Calculations on B2PSb [No. 160] (uniaxial strain ε = +1% along [11-20]) with M06-SX yield a calculated electronic band gap of 0.79 eV. With DFT-r2SCAN, we obtain for SrCa2N2 [No. 164] a hole effective mass (harmonic mean over directions) of 1.467 m_e. With DFT-PBEsol, we obtain for In2Al2PAs3 [R3m] a calculated electronic band gap of 0.67 eV. With DFT-PBEsol, we obtain for MgPt2Ga [No. 123] a basal-plane ρλ of 17.28 10⁻¹⁶ Ω m², a c-axis resistivity–mean free path product of 6.877 10⁻¹⁶ Ω m², a Poisson's ratio (Voigt–Reuss–Hill average) of 0.318, a longitudinal wave speed c_L in a polycrystal of 4.426 km s⁻¹, an aggregate shear-wave velocity V_S of 2.284 km s⁻¹ and an elastic Debye temperature θ_D of 310.2 K. With HSE06+D3(BJ), we obtain for InAlSe3 [C2/m] a bulk modulus K of 34 GPa. Calculations on TiIr2Sn [No. 139] with DFT-HSE06 yield a calculated electronic band gap of 0.00 eV. Calculations on CsSnAlF6 [No. 1] with DFT-PBEsol (remark: without LO-TO splitting) yield a maximum zone-center phonon frequency (no LO-TO splitting) of 602 1/cm. Calculations on YCoSi [No. 129] with vdW-DF-cx yield a cell volume per atom of 16.9 Å³/atom.